Simulation summary

crystal, space group, functional, density [g/cm³], energy above competing phases [meV/atom], cohesive energy [eV/atom]
MgWN2, P63/mmc, r²SCAN, 10.13, -198, 5.89